First-principles data

the CH₃CCH adsorbate on Co(0001) was studied in RPBE//rev-vdW-DF2 (remark: the same calculation in rev-vdW-DF2 missed its lab check), where its binding energy to the surface (negative if bound) equals -1.75 eV and its ΔE_f [CH₄(g)/H₂(g) reference] equals 3.22 eV.
Within HSE06+rVV10 on r2SCAN+rVV10 geometries, one Ti atom on free-standing monolayer 1H-WSe2 with two neighbouring Se vacancies in the upper face (remark: the same calculation in r2SCAN+rVV10 missed its lab check) is found to have an E_bind at the most favourable binding site, free-atom reference, positive when bound of 5.00 eV and an energy at the most stable site relative to an adatom on the pristine sheet of -3.64 eV.
Within PBE0-D3(BJ)//ωB97X-D3(BJ), the gas-phase dissociative ionization e⁻ + TiCl4(OMe2) → TiCl4 + Me2O⁺ + 2 e⁻ (remark: not checked against measurements) is found to have a reaction threshold energy from thermochemistry at 0 K of 9.95 eV.
Within HSE06, v_O in monoclinic gallia (charge +1, spin 1/2, on the O site with 3 Ga at a mean 1.91 Å, about Cs symmetry, nucleus: O with 3 Ga at 1.84 to 1.95 Å, 1.84 Å from the atom with the most spin, mean of 2 alike) (remark: this charge is never the stable one) is found to have an a_iso(¹⁷O) of -46.4 MHz, an anisotropic ¹⁷O hyperfine coupling constant b (A∥ = a + 2b) of -9.81 MHz, a ¹⁷O C_Q of 6.72 MHz, an asymmetry parameter η of 0.15, a N↑ − N↓ in the atom's Voronoi cell of 0.060 electrons and a site-projected net spin of s character (PAW sphere) of 0.005 electrons.
Within harmonic transition-state theory on RPBE//rev-vdW-DF2, the reaction HCN* → CH* + N* on Mo/N-terminated β-Mo2N(001) is found to have a 200 °C forward rate constant, log10(k/s⁻¹) of -2.8, a 300 °C forward rate constant, log10(k/s⁻¹) of 0.0, a 400 °C forward rate constant, log10(k/s⁻¹) of 2.0, a log10 of the reverse reaction rate per site in s⁻¹ at unit coverages and 300 °C of -8.5 and a log10 of the probability of reaction per surface impingement from the gas at 300 °C of -3.7.
Within r²SCAN, antipolar orthorhombic (Pbca) HfO2 with Al on 6.25% of the cation sites and compensating vacancies on 1.56% of the O sites, with the dopants filling adjacent cation planes in turn, normal to the polar phase's c axis (stress-free, Hf30Al2O63 cell) (remark: not checked against measurements) is found to have a relative energy with respect to the ferroelectric Pca2_1 phase of -0.1 meV per formula unit.
Within LDA on r2SCAN+rVV10 geometries, a free-standing ZrO₂ slab (parent phase: monoclinic P21/c, orientation: (111), cation layers: 5) (3 NH₃ adsorbed on each surface per 49 Å² cell) (remark: not checked against measurements) is found to have a surface energy σ (mean of both faces, relative to the crystal and free NH3 at 0 K) of 0.2 J m-2, an excess energy over the bulk monoclinic (P21/c) polymorph and free NH₃ molecules at 0 K of 57.0 meV per cation and a ΔE per adsorbed NH₃ with respect to the clean film (negative when adsorption is favored) of -1.372 eV.
gaseous IrClBr2 (name: dibromochloroiridium) was studied in ωB97M-V//ωB97X-D3(BJ), where its multiplicity of the most stable spin state equals 3.